| compound | case | functional | remark | result |
|---|---|---|---|---|
| P in place of one Ti atom 4.5 Å below the Ti(0001) surface | - | r2SCAN+rVV10 on rescaled rev-vdW-DF2 geometries | the same calculation in rev-vdW-DF2 missed its lab check on pure metals; magnetic, but relaxed without spin | substitution energy (P taken from gaseous PH3 minus 3/2 H2, Ti returned to solid Ti) -2.30 eV |
| Ta_Co in CoSi(100) (Co/Si-terminated, site depth 0.1 Å) | - | RPBE on rescaled rev-vdW-DF2 geometries | the same calculation in rev-vdW-DF2 missed its lab check on pure metals; the clean slab may be magnetic | substitution energy (Ta taken from solid Ta, Co returned to ferromagnetic solid Co) 1.55 eV |
| Ge in place of one Mo atom 1.5 Å below the Si-terminated Mo3Si(110) surface | Ge relaxes off the site | rev-vdW-DF2 | this method missed its lab check on pure metals | substitution energy (Ge taken from solid Ge, Mo returned to solid Mo) 0.65 eV; segregation energy (from the like site 4.1 Å deep, negative if this site is favored) -1.03 eV |
| Si-terminated C54-TiSi₂(111) slab with one Al-for-Si substitution in its top atomic layer | axes a < b < c | RPBE on rescaled rev-vdW-DF2 geometries | the same calculation in rev-vdW-DF2 missed its lab check on pure metals; the clean surface is partly reconstructed | substitution energy (Al taken from solid Al, Si returned to solid Si) 0.32 eV; segregation energy (from the like site 4.4 Å deep, negative if this site is favored) 0.04 eV |
| Al-terminated RuAl(100) surface with one Al atom at 2.8 Å depth replaced by Cu | - | BEEF-vdW on rescaled rev-vdW-DF2 geometries | the same calculation in rev-vdW-DF2 missed its lab check on pure metals | substitution energy (Cu taken from solid Cu, Al returned to solid Al) 2.12 eV; segregation energy (from the like site 5.8 Å deep, negative if this site is favored) -0.24 eV |
| Si-terminated NbSi₂(10-12) surface with one Si atom at 1.9 Å depth replaced by Ag | - | BEEF-vdW on rescaled rev-vdW-DF2 geometries | the same calculation in rev-vdW-DF2 missed its lab check on pure metals | substitution energy (Ag taken from solid Ag, Si returned to solid Si) 2.66 eV; segregation energy (from the like site 4.1 Å deep, negative if this site is favored) 0.02 eV |
| NiSi(111) slab with one I atom substituted at the Si site 0.3 Å below its Ni/Si-terminated surface | axes b < a < c, I relaxes off the site | RPBE on rescaled rev-vdW-DF2 geometries | the same calculation in rev-vdW-DF2 missed its lab check on pure metals | substitution energy (I taken from gaseous HI minus ½ H2, Si returned to solid Si) -0.16 eV; segregation energy (from the like site 4.9 Å deep, negative if this site is favored) -4.05 eV |
| single Mg-for-Rh substitution 3.3 Å deep in Si-terminated RhSi(011) (MnP prototype) | axes b < a < c | BEEF-vdW on rescaled rev-vdW-DF2 geometries | the same calculation in rev-vdW-DF2 missed its lab check on pure metals | substitution energy (Mg taken from solid Mg, Rh returned to solid Rh) 1.75 eV |
| Ag in place of one Al atom 1.1 Å below the Al-terminated Al3Ti(110) surface | - | rev-vdW-DF2 | this method missed its lab check on pure metals | substitution energy (Ag taken from solid Ag, Al returned to solid Al) 0.96 eV; segregation energy (from the like site 4.0 Å deep, negative if this site is favored) -0.45 eV |
| Ir(100) with one Ir atom 1.8 Å below the surface replaced by Ti | - | RPBE on rescaled rev-vdW-DF2 geometries | the same calculation in rev-vdW-DF2 missed its lab check on pure metals; the real surface reconstructs, unlike this one | substitution energy (Ti taken from solid Ti, Ir returned to solid Ir) -2.77 eV; segregation energy (from the like site 3.8 Å deep, negative if this site is favored) -0.45 eV |
| substitutional F at the Ni site 4.3 Å below the Al-terminated NiAl(100) surface | F relaxes off the site | r2SCAN+rVV10 on rescaled rev-vdW-DF2 geometries | the same calculation in rev-vdW-DF2 missed its lab check on pure metals; the clean slab may be magnetic | substitution energy (F taken from gaseous HF minus ½ H2, Ni returned to ferromagnetic solid Ni) 1.63 eV |
| Si on Ta's site in amorphous Ta4N | mean over sites | r2SCAN | not checked against measurements; a learned potential made the glass | substitution energy (against bulk Si and bulk Ta) 0.13 eV |
| Cl in place of one Ta atom 4.0 Å below the Al-terminated Al3Ta(110) surface | Cl relaxes off the site | BEEF-vdW on rescaled rev-vdW-DF2 geometries | the same calculation in rev-vdW-DF2 missed its lab check on pure metals | substitution energy (Cl taken from gaseous HCl minus ½ H2, Ta returned to solid Ta) 2.99 eV |
| In in place of one W atom 3.1 Å below the W(100) surface | - | rev-vdW-DF2 | this method missed its lab check on pure metals | substitution energy (In taken from gaseous InH3 minus 3/2 H2, W returned to solid W) -0.20 eV; segregation energy (from the like site 4.6 Å deep, negative if this site is favored) -0.35 eV |
| substitutional Mg on the Cu site in amorphous Cu₅₀Ta₅₀ | mean over sites | PBEsol on r2SCAN geometries | not checked against measurements; a learned potential made the glass; only 2 sites gave a value | substitution energy (against bulk Mg and bulk Cu) 0.81 eV |
| substitutional Zn at the Pt site 1.0 Å below the Si-terminated PtSi(011) surface | axes b < a < c, Zn relaxes off the site | r2SCAN+rVV10 on rescaled rev-vdW-DF2 geometries | the same calculation in rev-vdW-DF2 missed its lab check on pure metals | substitution energy (Zn taken from solid Zn, Pt returned to solid Pt) 1.57 eV; segregation energy (from the like site 4.0 Å deep, negative if this site is favored) -0.66 eV |
| Si-terminated NiSi₂(111) surface with one Si atom at 4.6 Å depth replaced by C | C relaxes off the site | BEEF-vdW on rescaled rev-vdW-DF2 geometries | the same calculation in rev-vdW-DF2 missed its lab check on pure metals; a whole plane shifted sideways, so it may depend on the slab's size | substitution energy (C taken from gaseous CH4 minus 2 H2, Si returned to solid Si) 4.87 eV |
| Ru in place of one Co atom 4.1 Å below the Al/Co-terminated CoAl(110) surface | - | r2SCAN+rVV10 on rescaled rev-vdW-DF2 geometries | the same calculation in rev-vdW-DF2 missed its lab check on pure metals; the slab may have a lower magnetic state | substitution energy (Ru taken from solid Ru, Co returned to ferromagnetic solid Co) -0.33 eV |
| Pt(111) with one Pt atom 2.3 Å below the surface replaced by In | - | RPBE on rescaled rev-vdW-DF2 geometries | the same calculation in rev-vdW-DF2 missed its lab check on pure metals | substitution energy (In taken from gaseous InH3 minus 3/2 H2, Pt returned to solid Pt) -3.26 eV; segregation energy (from the like site 4.6 Å deep, negative if this site is favored) -0.26 eV |
| ruthenium replacing one host atom in the outermost plane of the copper (110) surface | - | r2SCAN+rVV10 on rescaled rev-vdW-DF2 geometries | the same calculation in rev-vdW-DF2 missed its lab check on pure metals | substitution energy (Ru taken from solid Ru, Cu returned to solid Cu) 2.00 eV; segregation energy (from the like site 3.7 Å deep, negative if this site is favored) 1.04 eV |
| substitutional Si on the Cu site in amorphous Cu₅₀Ta₅₀ | mean over sites | PBEsol on r2SCAN geometries | not checked against measurements; a learned potential made the glass; only 2 sites gave a value | substitution energy (against bulk Si and bulk Cu) -1.21 eV |
| substitutional Pt at the W site 1.2 Å below the Si-terminated (112) surface of tetragonal WSi₂ | - | rev-vdW-DF2 | this method missed its lab check on pure metals | substitution energy (Pt taken from solid Pt, W returned to solid W) -0.09 eV; segregation energy (from the like site 5.1 Å deep, negative if this site is favored) -1.05 eV |
| ruthenium replacing one host atom in the outermost plane of the palladium (100) surface | - | rev-vdW-DF2 | this method missed its lab check on pure metals; magnetic, but relaxed without spin | substitution energy (Ru taken from solid Ru, Pd returned to solid Pd) 1.05 eV; segregation energy (from the like site 3.9 Å deep, negative if this site is favored) 0.62 eV |
| N in place of one Rh atom in the top plane of the Rh(100) surface | N relaxes off the site | BEEF-vdW on rescaled rev-vdW-DF2 geometries | the same calculation in rev-vdW-DF2 missed its lab check on pure metals | substitution energy (N taken from gaseous NH3 minus 3/2 H2, Rh returned to solid Rh) 1.13 eV; segregation energy (from the like site 3.7 Å deep, negative if this site is favored) -2.52 eV |